formula, case, functional, remark, result
gaseous CBr3I, name: tribromoiodomethane, ωB97M-V//ωB97X-D3(BJ), -, I 5p share of the extra electron's orbital in the relaxed anion 42 %; C 2p share of the extra electron's orbital in the relaxed anion 20 %; Br 4p share of the extra electron's orbital in the relaxed anion 19 %; C 2s share of the extra electron's orbital in the relaxed anion 15 %; root-mean-square radius of the extra electron's orbital in the relaxed anion 2.3 Å
peroxo species hosting self-trapped holes (charge state +2) in amorphous In-Ga-Zn-O (cation composition 4:2:3), "on atoms within a few Å of an O site at the top of the valence band, originally bonded to In at 2.10 Å, In at 2.11 Å, In at 2.17 Å, Zn at 2.34 Å, Fermi level at the conduction band minimum, against the perfect film", r²SCAN, "a learned potential made the glass; not checked against measurements, and a related check on crystals missed; one site in one model; the holes would rather be in the valence band", formation energy (charge +2) 2.71 eV
reaction Cu(dmap)2* → Cu(CH3N(CH3)CH2C(CH3)O)(dmap)* + H* on Al-terminated θ-CuAl2(001) precovered with 3.8 CH3 per nm², "1.83 nm² cell, dmap: 1-dimethylamino-2-propoxide", rev-vdW-DF2, "the barrier may be too high, as the path starts above the reactants' lowest state; the surface itself rearranges; the layer rearranges into a higher form than its reference, and a lower one may exist; the search may have missed a lower arrangement of the layer", C-H distance in the transition state (breaking bond) 1.95 Å; magnitude of the transition state's imaginary frequency (rigid slab) 584 cm-1; net Bader charge on the adsorbate in the transition state -2.75 e; zero-point correction to the forward barrier -0.22 eV
hydroxylated α-cristobalite SiO₂(101) with 4.9 single silanols per nm², "reaction O-MoCl4* + H2O + H2O → O-MoCl3(OH)* + HCl + H2O (co-reactant's ligand exchange; following O-H* + MoCl5 → O-MoCl4* + HCl; the grafted Mo is bonded to one O of the surface), 1.63 nm² surface cell", HSE06-D3(BJ)//r²SCAN+rVV10 with a ωB97M-V cluster correction, not checked against measurements, "co-adsorption energy of both molecules before reaction (negative if bound) -1.41 eV; reaction energy (from the separated reactants to the separated products) 0.06 eV; reaction energy (from the separated reactants to the adsorbed products, before desorption) -0.75 eV; desorption energy of both gaseous products 0.81 eV"
amorphous InGaZnO₄ (a-InGaZnO₄), "O atom (neighbours Zn at 1.89 Å (which has 4 O), Ga at 1.97 Å (4 O), In at 2.37 Å (6 O), In at 2.37 Å (6 O); 1.89 Å from the defect) at an O vacancy (charge 0; the missing O was bonded to 1 In and 2 Ga; nearest metals Ga at 1.6 Å, Ga at 1.8 Å, In at 2.3 Å, Zn at 2.9 Å and Zn at 3.0 Å), broadening of 1 eV, energy axis shifted so the ZnO peak matches experiment", r²SCAN with half a core hole, not checked against measurements; a learned potential made the glass, peak cross-section of the O K-edge absorption (1st of 4 peaks) 1.18 Mb; peak cross-section of the O K-edge absorption (2nd of 4 peaks) 0.70 Mb; peak cross-section of the O K-edge absorption (3rd of 4 peaks) 0.92 Mb; peak cross-section of the O K-edge absorption (4th of 4 peaks) 0.43 Mb
Br in place of one Si atom in the top plane of the Si-terminated tetragonal WSi2(112) surface, Br relaxes off the site, RPBE on rescaled rev-vdW-DF2 geometries, the same calculation in rev-vdW-DF2 missed its lab check on pure metals, "substitution energy (Br taken from gaseous HBr minus ½ H2, Si returned to solid Si) -0.21 eV; segregation energy (from the like site 4.4 Å deep, negative if this site is favored) -4.90 eV"
elemental silicon (Si), "substitutional Fe, charge +1, spin 3/2, about Cs symmetry, nucleus: Si with 3 Si at 2.35 Å and 1 Fe at 2.43 Å, 2.43 Å from the atom with the most spin", HSE, not fully relaxed; may be spin-contaminated; not a gapped ground state in this method; sensitive to the k-mesh, net spin on the atom (in its Voronoi cell) -0.242 electrons; net s spin on the atom (in its PAW sphere) -0.017 electrons; net p spin on the atom (in its PAW sphere) -0.109 electrons; net d spin on the atom (in its PAW sphere) 0.001 electrons
hcp Ru (112̄1)[11̄00] symmetrical tilt grain boundary containing N, "interstitial impurity, 4.77 impurity atoms per nm²", r²SCAN + Landauer transport, this method missed its lab check on pure metals' clean boundaries; the solute changed the boundary's structure; may not be converged, specific resistance added to the clean boundary's 0.159 fΩ m²; specific resistance 0.555 fΩ m²; mean electron reflection probability 46.6 %; Landauer conductance per area 0.8394 ×10¹⁵ S/m²